Task: estimate the HISS result for 2 H added to a Si vacancy near the interface of a-SiO$_{2}$ deposited on a-InGaZnO$_{4}$ (1.8 Å from interface 1 on the amorphous SiO$_{2}$ side) (remark: one site in one model; includes a wider rearrangement of the stack; not checked against measurements).
Answer: ΔE$_{pass}$ relative to H$_{2}$ molecules, E$_{F}$ at mid-gap of a-InGaZnO$_{4}$ (negative = exothermic) -4.94 eV

Task: estimate the HISS result for an O vacancy with 2 H atoms added near the interface between orthorhombic Hf$_{0.5}$Zr$_{0.5}$O$_{2}$(100) and amorphous SiO$_{2}$ (5.7 Å from interface 1 on the amorphous SiO$_{2}$ side) (remark: one site in one model; includes a wider rearrangement of the stack; not checked against measurements).
Answer: passivation energy referenced to molecular H$_{2}$, negative when exothermic, with E$_{F}$ at mid-gap of orthorhombic Hf$_{0.5}$Zr$_{0.5}$O$_{2}$ -2.16 eV